Computed values

crystal	case	theory	remark	Fermi level, counted upwards from the conduction band minimum, at which the ion takes two electrons and parts into a neutral O vacancy and a distant ion (charge +1) [eV]
amorphous InGaZnO4 (quenching rate = 270 K/ps) with one O atom replaced by Cl	site-averaged	HISS	a learned potential made the glass; not checked against measurements	0.11